Calculated properties

At the HSE06 on r2SCAN geometries level, an H atom (neighbours In at 1.97 Å (which has 5 O), In at 2.03 Å (6 O); nearest O at 2.55 and 2.55 Å) at an O vacancy holding two H (charge 0; as two H on metals; the missing O was bonded to 3 In and 1 Zn; nearest metals Zn at 1.9 Å, In at 2.2 Å, In at 2.2 Å, In at 2.3 Å and Ga at 3.1 Å) in amorphous InGaZnO4 cooled from the melt at 3 K/ps (remark: such values missed their lab check, which had only other elements; a learned potential made the glass) shows a quadrupole coupling C_Q of ²H of 0.048 MHz and a field-gradient asymmetry η of 0.19.
At the PBEsol level, orthorhombic Rh2B (space group Pnma) (r2SCAN-optimized geometry with lattice parameters b < a < c) shows a mean Fermi velocity of 2.56 ×10⁵ m/s.
At the LC-ωPBE level, a Ge dangling bond (backed by three Ge) near the interface of GeO2 on Ge(001) (1.5 Å into the Ge from interface 2, total charge 0, reaction: Ge• + H2O → Ge-OH + H) (remark: one path at one site in one model; the released atom ends up bonded, not free; an end point may not be fully relaxed; the path dips below its end; not checked against measurements) shows a reaction energy (final less initial state) of 0.83 eV.
According to RPBE ΔSCF on r2SCAN+rVV10 geometries, a C atom (bonded to 2 O and C, and to Mo of the surface) of intact adsorbed tBuCOOH on bare Mo(110) (coverage 0.89 per nm²) (remark: not checked against measurements) has a core-level C 1s binding-energy shift (relative to C bonded to 2 O and C in gaseous tBuCOOH, after adding the adsorbate-free surface's work function) of -3.44 eV.
According to r²SCAN, interstitial Cu in amorphous CaMgSi2O6 (Fermi level at the middle of the band gap) (remark: not checked against measurements; a learned potential made the glass) has a most stable charge state of 1 e.
According to HSE06-D3(BJ)//r2SCAN+rVV10 with a CCSD(T) cluster correction, the etch step (*Si)(*SiH)SiF2 + H2O(g) → (*SiH)SiF2(OH) + *SiH (H2O breaking the Si-Si back bond; once the site has reacted with 1 HF) on (110)-oriented silicon in which every top surface atom carries one H atom (1.25 nm² surface cell) (remark: r2SCAN+rVV10 missed its lab check on barriers; a higher saddle may lie on the way) has an activation barrier (from the adsorbed state) of 1.00 eV, a transition-state energy (relative to the separated reactants) of 0.81 eV and a reverse barrier of 2.44 eV.
At the scalar-relativistic LDA level, a free pair of neutral sulfur and tantalum atoms (lowest-lying state found, central collision (b = 0), energy in the centre-of-mass frame) (remark: not checked against measurements) shows a distance of closest approach (at 1000 eV) of 0.576 Å and a distance of closest approach (at 3000 eV) of 0.4077 Å.
According to scalar-relativistic r2SCAN, an isolated pair of neutral N and Os atoms (lowest electronic state found, relative to the separate atoms) (remark: not checked against measurements; lacks spin-orbit coupling, which matters here) has an interaction energy (1.4 Å apart) of -3.662 eV and an interaction energy (1.5 Å apart) of -5.386 eV.
At the rev-vdW-DF2 level, SiCl4 adsorbed on the Si-terminated TiSi(210) surface (b < c < a) (remark: this method missed its lab check on binding energies) shows a harmonic free energy of adsorption at 10 Pa (200 °C) of 0.62 eV, a harmonic free energy of adsorption at 10 Pa (300 °C) of 0.85 eV and a harmonic free energy of adsorption at 10 Pa (400 °C) of 1.08 eV.
According to rev-vdW-DF2, the reaction SiI2CH3* → CH3* + SiI2* on Si-terminated Mo3Si(110) has a C-Si distance in the transition state (breaking bond) of 2.35 Å, a magnitude of the transition state's imaginary frequency (rigid slab) of 234 cm-1, a net Bader charge on the adsorbate in the transition state of -0.52 e and a zero-point correction to the forward barrier of -0.04 eV.
At the r²SCAN level, a defect pair of a H interstitial and a Si dopant on a Hf site (H_i–Si_Hf) in monoclinic HfO2 (charge -1, C1 symmetry, local vibrational mode: the highest of 6, mainly a stretch of Si-H) shows a share of the mode's kinetic energy (on the defect's H) of 0.97 and a share of the mode's kinetic energy (on the defect's Si) of 0.03.
At the rev-vdW-DF2//r2SCAN+rVV10 level, the reaction Mo(MeCp)(CO)2(NO) → O* + C8H7MoNO2* (Mo(MeCp)(CO)2(NO) = dicarbonyl(methylcyclopentadienyl)(nitrosyl)molybdenum) at a full inhibitor layer of acetylacetone (enol) (bound by Hacac → C5H7O2* + ½ H2; 3.4 per nm²) on TiN(100) (clean surface) (1.78 nm² supercell) (remark: not checked against measurements) shows a transition-state energy (relative to the separated reactants) of 1.69 eV and a shift of the transition-state energy by the inhibitor (inhibited less uninhibited surface, each at its best site) of 3.44 eV.
According to DD-RSH-CAM, a Ta dopant on an Y site (Ta_Y) in trigonal YOF has a zero phonon line (hole capture at charge +1) of 5.78 eV, a relaxation energy (hole capture at charge +1) of 1.61 eV, a mean phonon energy (hole capture at charge +1) of 71 meV, a lower bound on the Huang Rhys factor (hole capture at charge +1) of 22.7, a classical barrier to nonradiative capture (hole capture at charge +1) of 2.70 eV and an emission peak if radiative (hole capture at charge +1) of 4.17 eV.
According to LAK on r2SCAN geometries, SnO2 (P42/mnm) with Br on 3.12% of the O sites (1.7×10²¹ cm⁻³) (periodic array of neutral dopants, at the undoped r2SCAN lattice, site symmetry m, no spin-orbit coupling) (remark: not checked against measurements; another form is close in energy, and other methods may prefer it) has a number of free electrons per dopant of 1.
At the HSE06 level, a defect pair of a native N interstitial and a B dopant on a Ga site (N_i–B_Ga) in wurtzite GaN (space group P63mc) (charge +2, spin 1/2, about Cs symmetry, nucleus: N with 1 B at 1.46 Å and 3 Ga at 1.94 to 2.07 Å, 2.41 Å from the atom with the most spin) shows a net p spin on the atom (in its PAW sphere) of 0.016 electrons.
According to r²SCAN, an In atom (bonded to 5 O; 3.74 Å from the defect) at an O vacancy (charge 0; the missing O was bonded to 3 In; nearest metals In at 1.5 Å, In at 1.9 Å, In at 2.9 Å, In at 3.5 Å and In at 3.7 Å) in amorphous In-Ga-Zn oxide (In:Ga:Zn = 4:1:1) (remark: such values missed their lab check, which had only other elements; a learned potential made the glass; the structure isn't a minimum in HSE06) has a quadrupole coupling C_Q of ¹¹⁵In of 155 MHz and a field-gradient asymmetry η of 0.72.